Calculated properties

GeMgO3 (space group Cm) by SevenNet-0 (machine-learned potential) => formation energy -1.97 eV/atom [experiment: GeMgO3 (phase not stated): formation enthalpy -1208.3 kJ/mol (298 K)]
MnP-type IrSi by DFT (PBEsol) => formation energy -0.73 eV/atom [experiment: formation enthalpy -128 kJ/mol (298 K)]
Al4TiW (space group Amm2) by DFT (r2SCAN) => formation energy -0.24 eV/atom
CdSe2Zn (space group P3m1) by r²SCAN+D4 (remark: doubtful: it includes the strain energy of another functional's geometry) => formation energy -0.75 eV/atom
TaNbAl6 (space group C2/m) by PET-OMat-S (machine-learned potential) => formation energy -0.37 eV/atom
MoO12W3 (space group Cm) by DFT (PBEsol) => formation energy -2.16 eV/atom
Fe3Ge2W3 (space group Pmmm) by DFT (PBEsol) (remark: doubtful: it includes the strain energy of another functional's geometry) => formation energy 0.14 eV/atom
O8Pb2SiSn (space group P2) by DFT (PBE) => formation energy -1.39 eV/atom
O5TaV (space group P2_1/m), free-standing 2D crystal, 1 layer by DFT (r2SCAN) (remark: doubtful: it includes the strain energy of another functional's geometry) => formation energy -2.70 eV/atom
Ge2S3Sb6SnTe9 (space group Cm) by PET-OMat-S (machine-learned potential) (remark: doubtful: it includes the strain energy of another functional's geometry) => formation energy -0.15 eV/atom
AlAs5In4 (space group Cm) by DFT (PBEsol) (remark: doubtful: it includes the strain energy of another functional's geometry) => formation energy -0.23 eV/atom
Al2BGa3In2P8 (space group Pm) by DFT (r2SCAN) => formation energy -0.41 eV/atom
Al4CoNiRu2 (space group Cmmm) by DFT (r2SCAN) => formation energy -0.70 eV/atom
K2N9Na (space group C2/m) by DFT-LDA (remark: doubtful: it includes the strain energy of another functional's geometry) => formation energy -0.34 eV/atom
GaInO6Sc2 (space group R3) by DFT (PBE) (remark: doubtful: it includes the strain energy of another functional's geometry) => formation energy -2.56 eV/atom
GeHf4O12Zr (space group I222) by revTPSS (remark: doubtful: it includes the strain energy of another functional's geometry) => formation energy -2.89 eV/atom
Hf4ZrS10 (space group C2/m) by DFT-LDA (remark: doubtful: it includes the strain energy of another functional's geometry) => formation energy -1.81 eV/atom
CGeSi2 (space group P3m1) by DFT-LDA => formation energy 0.34 eV/atom
rock-salt CTa by DFT (PBE) => formation energy -0.66 eV/atom [experiment: formation enthalpy -142 kJ/mol (298 K)]
Hf3NbO12Sr4 (space group P-1) by SevenNet-0 (machine-learned potential) => formation energy -3.25 eV/atom
Bi2TaSbO8 (space group Cm) by DFT (PBEsol) => formation energy -1.88 eV/atom
Co3Fe2NiO8 (space group R-3m) by DFT (PBE) (remark: doubtful) => formation energy -1.09 eV/atom
CuNi3Pt2 (space group P2/m) by DFT-LDA => formation energy -0.06 eV/atom
Bi5SbSeTe8, free-standing 2D crystal by DFT-LDA (remark: doubtful: it includes the strain energy of another functional's geometry) => formation energy -0.13 eV/atom
β-quartz GeO2 by DFT (PBEsol) (remark: doubtful: it includes the strain energy of another functional's geometry) => formation energy -1.60 eV/atom [experiment: GeO2 (phase not stated): formation enthalpy -580 kJ/mol, or -2.004 eV/atom (298 K)]
Ag2AsPbSr2 (space group P-6m2) by PBE+D3(BJ) => formation energy -0.50 eV/atom
Ti2CoNiSi2 (space group P21/m) by MACE-MPA-0 (machine-learned potential) => formation energy -0.85 eV/atom
LaNb2O8Y (space group C2) by DFT (PBEsol) => formation energy -3.27 eV/atom
Co2Fe3Ni3 (space group P-4m2) by DFT (PBEsol) => formation energy -0.03 eV/atom
MoNaOS (space group R3m) by r²SCAN+rVV10 (remark: doubtful: it includes the strain energy of another functional's geometry) => formation energy -1.29 eV/atom
D1a Ni4W by MACE-MPA-0 (machine-learned potential) => formation energy -0.11 eV/atom
SnGeSi6O16 (space group Fmmm) by DFT (PBE) => formation energy -2.23 eV/atom